First-principles data

Pb5SSe2Te2 in R-3m, ordered R-3m structure with 14% unlike-atom pairs by r²SCAN => theoretical density 7.955 g/cm^3, mean nearest-neighbour distance 3.116 Å, lattice parameter along the a axis 4.441 Å, lattice parameter c 108.6 Å
In7Hg in Fm-3m by r²SCAN => theoretical density 8.030 g/cm^3, mean nearest-neighbour distance 3.324 Å, lattice parameter along the a axis 9.401 Å, mean Hg-site bond distance (CN = 12) 3.324 Å